According to PBE0-D3(BJ)/SMD//B3LYP-D4, the reaction HF + [SiF3(SiH2BH3)]⁻ = SiF4 + [SiH3(BH3)]⁻ (aqueous, as written) (1 M undissociated species in pure water, implicit solvent only) (remark: checked against only a few measurements; the continuum hydrates HF too weakly; continuum solvation is poor at so high a charge) has a change in Gibbs energy on reaction at 25 °C of -89.4 kJ mol⁻¹. At the HSE06 ΔSCF on r²SCAN+rVV10 geometries level, an F atom (bonded to 2 Hf of the surface) of reacted NF3 (split into NO (with O from the slab, with no bond to the surface) and 3 × F (on Hf)) on fluorinated (001) surface of monoclinic HfO2 with a bridging F coverage of 7.6 nm⁻² (θ = 0.95 nm⁻²) (remark: not checked against measurements; one of several forms of this termination; the surface is metastable, as it has a lower form; other products may be lower) shows a F 1s binding energy minus that of F bonded to N in gaseous NF3 of -2.83 eV. According to RPBE//r²SCAN+rVV10, the etch step (*Ge)GeF3 + HF(g) → *GeH + GeF4(g) (HF breaking the last Ge-Ge back bond) on H-Ge(111) surface with each top Ge atom singly terminated (computational cell spanning 1.25 nm² in the surface plane) (remark: r2SCAN+rVV10 missed its lab check on barriers) has an energy barrier from the adsorbed reactants to the transition state of 2.12 eV, a TS energy relative to isolated reactants of 2.04 eV and a transition-state energy relative to the adsorbed products of 1.45 eV. At the DFT-r2SCAN level, a substitutional cobalt impurity at the yttrium site in C-type yttrium oxide (most stable geometry for each charge state) (remark: the supercell may bias an open shell's anisotropy; not checked against measurements) shows a slope of defect formation energy vs. (001) biaxial tensile strain, charge state -1, Fermi level at VBM of 58 meV/%, a dE_f/dε for uniaxial stress ∥ [110] (ε > 0 in tension, q = -1, EF = E_VBM, min. over orientations) of 7 meV/% and an upper limit over orientations of the formation energy vs. tensile strain slope, uniaxial stress along [110], charge -1, Fermi energy at the valence band edge of 39 meV/%.